Calculations on cubic LiTiIrSi (F-43m) (temperature: 300) with Boltzmann equation in PET-OMat, on a structure that the potential relaxed and DFT didn't yield a share of the lattice thermal conductivity that is tunnelling between modes at 300 K by the Boltzmann equation in a learned potential of 1.00 %, a share of the heat-carrying phonons' scattering that is by four-phonon collisions at 300 K by the Boltzmann equation in a learned potential of 5.0 %, a free path beyond which half of the heat is carried at 300 K by the Boltzmann equation in a learned potential of 99.6 nm, a lattice thermal conductivity along a at 300 K by the Boltzmann equation in a learned potential of 20.14 W/(m K), a lattice thermal conductivity along b at 300 K by the Boltzmann equation in a learned potential of 20.14 W/(m K) and a lattice thermal conductivity along c at 300 K by the Boltzmann equation in a learned potential of 20.14 W/(m K).